Computed values

When YScSb2 (R-3m) is calculated with r2SCAN+rVV10, the density of states at the Fermi level is 0.13 per eV per atom.
We ran DFT (r2SCAN) on NbMoC (Fdd2) and found that its density of states at the Fermi level is 0.46 per eV per atom.
We ran DFT (r2SCAN) on YMgIn (P-62m) and found that its density of states at the Fermi level is 0.13 per eV per atom.
When Sc3Hf3TiN8 (R-3m) is calculated with DFT (r2SCAN), the density of states at the Fermi level is 0.11 per eV per atom.
We ran DFT (r2SCAN) on BaYSn (P4/nmm) and found that its density of states at the Fermi level is 0.11 per eV per atom.
When InSn4 (Immm) is calculated with DFT (r2SCAN), the density of states at the Fermi level is 0.44 per eV per atom.
We ran DFT (r2SCAN) on ThCr2Si2-type HoIr2Si2 and found that its density of states at the Fermi level is 0.35 per eV per atom.
We ran DFT (r2SCAN) on Mg2RhCu2 (R-3m) and found that its density of states at the Fermi level is 0.37 per eV per atom.